{"compound": "Rb3AuI2", "space_group": "I4/mmm", "method": "rev-vdW-DF2", "volume per atom [Å^3/atom]": 48}